Simulation summary

HSE06 predicts that a neutral vacancy on the N sublattice (site 1 of 4) in trigonal GaAl2N2As (P3m1, trigonal) (48 atoms per supercell, pure elements as reference) (remark: doubtful: it includes the strain energy of another functional's geometry) has a formation energy of 2.60 eV.

OFR2 predicts that tetragonal Ti-Pt compound Ti2Pt (I4/mmm, tetragonal) (remark: doubtful: it includes the strain energy of another functional's geometry) has a formation energy of -0.73 eV per atom.